Computed values

Calculations on Cs₂U₃(HPO₃)₄(PO₄)₂ (C2/m, monoclinic) with r²SCAN+U yield an electron effective mass along the b axis of 6.9 m₀.
With DFT-HSE06, we obtain for Li₂MgHgF₈ (Cmmm, orthorhombic) a calculated E_g^dir of 1.53 eV and a calculated band gap with SOC of 1.44 eV.
With r²SCAN shifted to the HSE06 gap, we obtain for Gd(SeO3)Br (Pnma) an E_onset (direct absorption, α = 1/μm) of 5.60 eV, a calculated absorption onset relative to the band gap of 0.06 eV, an E_onset (direct absorption, α = 10/μm) of 5.90 eV, a direct optical absorption coefficient α at λ = 589 nm of 0.00 per μm and an ideal solar cell efficiency for a 0.5 μm thick absorber with direct absorption only of 0.0 %.
Calculations on MgAg₇Zn₄ (P1̄, triclinic) with DFT-r2SCAN yield a Drude plasma energy ħΩ_p of 7.08 eV, a root mean square (RMS) electron velocity on the Fermi surface of 11.5 ×10⁵ m/s, a resistivity–mean free path product (ρλ) of 12.0 ×10⁻¹⁶ Ω m², an ω_p,min of 6.46 eV, a max. plasma freq. of 7.75 eV and a ρ × λ (best axis) of 10.5 ×10⁻¹⁶ Ω m².
Calculations on Ba₂(CN₂)ICl (Cm, monoclinic) with DFT-r2SCAN yield a r2SCAN E_g w/o SOC of 4.42 eV.
Calculations on MgAu7Ga2Bi2 (C2/m) with DFT-r2SCAN yield an imaginary part of the interband dielectric function at 3 eV of 6.8 and an imaginary part of the interband dielectric function at 5 eV of 4.6.
Calculations on EuOs4Sb12 (Im-3) with r²SCAN+rVV10 yield an unsigned on-site spin magnetic moment (Eu, w/ SOC) of 6.82 μ_B and a total spin moment (SOC included) of 6.07 μB per formula unit.
Calculations on Al₂O₃ (P2₁/c, monoclinic) with DFT-r2SCAN yield a formation energy from the elements of -3.21 eV/atom. As measured, Al2O3 (α, R-3c) has a formation enthalpy of -1669.8 kJ/mol (298 K).